## V8CrAl2 (C2/m)
r²SCAN results
field gradient Vzz (Cr): 3.65 ×10²¹ V/m²
field gradient's asymmetry (Cr): 0.61
quadrupole coupling size (Cr): 13.3 MHz
highest NQR line (Cr): 7.03 MHz
field gradient Vzz (Al): -1.78 ×10²¹ V/m²
field gradient's asymmetry (Al): 0.16

## NdPd2O4 (I41/a)
r²SCAN results
field gradient Vzz (O): -9.60 ×10²¹ V/m²
field gradient's asymmetry (O): 0.63
quadrupole coupling size (O): 5.94 MHz
highest NQR line (O): 1.67 MHz

## Sn3Ir2RhMg3 (P-62m)
r²SCAN results
field gradient Vzz (Mg): -1.06 ×10²¹ V/m²
field gradient's asymmetry (Mg): 0.24
quadrupole coupling size (Mg): 5.09 MHz
highest NQR line (Mg): 1.51 MHz
field gradient Vzz (Rh): 10.2 ×10²¹ V/m²
field gradient's asymmetry (Rh): 0.00

## SrWF6 (P-1)
r2SCAN+U results
field gradient Vzz (Sr): 4.16 ×10²¹ V/m²
field gradient's asymmetry (Sr): 0.38
quadrupole coupling size (Sr): 30.7 MHz
highest NQR line (Sr): 5.05 MHz
field gradient Vzz (W): -18.0 ×10²¹ V/m²
field gradient's asymmetry (W): 0.51

## HoTeO3Cl (Pnma)
r²SCAN results
field gradient Vzz (Te): -46.8 ×10²¹ V/m²
field gradient's asymmetry (Te): 0.29
field gradient Vzz (Cl): 4.27 ×10²¹ V/m²
field gradient's asymmetry (Cl): 0.10
quadrupole coupling size (Cl): 8.43 MHz
highest NQR line (Cl): 4.22 MHz

## CaLaMgAl2Si3O12(OH) (P21/m)
r²SCAN results
field gradient Vzz (Ca): -4.73 ×10²¹ V/m²
field gradient's asymmetry (Ca): 0.27
quadrupole coupling size (Ca): 4.67 MHz
highest NQR line (Ca): 0.993 MHz
field gradient Vzz (La): -17.6 ×10²¹ V/m²
field gradient's asymmetry (La): 0.17

## Cu4CaSb2 (R-3m)
r²SCAN results
field gradient Vzz (Ca): -0.37 ×10²¹ V/m²
field gradient's asymmetry (Ca): 0.00
quadrupole coupling size (Ca): 0.361 MHz
highest NQR line (Ca): 0.077 MHz
field gradient Vzz (Sb): 1.82 ×10²¹ V/m²
field gradient's asymmetry (Sb): 0.00

## AgSrSeBr (R-3m)
r2SCAN+rVV10 results
field gradient Vzz (Ag): -0.74 ×10²¹ V/m²
field gradient's asymmetry (Ag): 0.00
field gradient Vzz (Sr): 1.41 ×10²¹ V/m²
field gradient's asymmetry (Sr): 0.00
quadrupole coupling size (Sr): 10.4 MHz
highest NQR line (Sr): 1.73 MHz

## ThCr2Si2-type RbCo2Se2 (I4/mmm)
r²SCAN results
field gradient Vzz (Rb): -3.70 ×10²¹ V/m²
field gradient's asymmetry (Rb): 0.54
quadrupole coupling size (Rb): 12.0 MHz
highest NQR line (Rb): 6.26 MHz
field gradient Vzz (Co): 8.81 ×10²¹ V/m²
field gradient's asymmetry (Co): 0.43

## Ta2YN4 (Cmcm)
r²SCAN results
field gradient Vzz (Y): 8.64 ×10²¹ V/m²
field gradient's asymmetry (Y): 0.46
field gradient Vzz (Ta): -15.3 ×10²¹ V/m²
field gradient's asymmetry (Ta): 0.07
quadrupole coupling size (Ta): 1176 MHz
highest NQR line (Ta): 252 MHz

## Ag2Y2Ca (P4/mbm)
r²SCAN results
field gradient Vzz (Ca): 3.38 ×10²¹ V/m²
field gradient's asymmetry (Ca): 0.00
quadrupole coupling size (Ca): 3.33 MHz
highest NQR line (Ca): 0.714 MHz
field gradient Vzz (Y): 3.83 ×10²¹ V/m²
field gradient's asymmetry (Y): 0.27

## In3CoY3Ge2 (P-62m)
r²SCAN results
field gradient Vzz (In): -13.6 ×10²¹ V/m²
field gradient's asymmetry (In): 0.10
quadrupole coupling size (In): 254 MHz
highest NQR line (In): 42.3 MHz
field gradient Vzz (Ge): -9.58 ×10²¹ V/m²
field gradient's asymmetry (Ge): 0.00

## Ti4SrO8 (C2/m)
r2SCAN+U results
field gradient Vzz (Sr): -10.4 ×10²¹ V/m²
field gradient's asymmetry (Sr): 0.27
quadrupole coupling size (Sr): 76.5 MHz
highest NQR line (Sr): 12.7 MHz

## IrCs2Br2F4 (I4/mmm)
r2SCAN+rVV10 results
field gradient Vzz (Cs): 9.31 ×10²¹ V/m²
field gradient's asymmetry (Cs): 0.00
quadrupole coupling size (Cs): 0.772 MHz
highest NQR line (Cs): 0.165 MHz
field gradient Vzz (Br): 45.8 ×10²¹ V/m²
field gradient's asymmetry (Br): 0.00

## Mg15Ca2Ba2 (R-3m)
r²SCAN results
field gradient Vzz (Ba): 1.83 ×10²¹ V/m²
field gradient's asymmetry (Ba): 0.00
quadrupole coupling size (Ba): 10.4 MHz
highest NQR line (Ba): 5.21 MHz
field gradient Vzz (Ca): 4.37 ×10²¹ V/m²
field gradient's asymmetry (Ca): 0.00

## GaTlK2F6 (R-3)
r²SCAN results
field gradient Vzz (Ga): -0.082 ×10²¹ V/m²
field gradient's asymmetry (Ga): 0.00
quadrupole coupling size (Ga): 0.338 MHz
highest NQR line (Ga): 0.169 MHz
field gradient Vzz (F): 8.49 ×10²¹ V/m²
field gradient's asymmetry (F): 0.04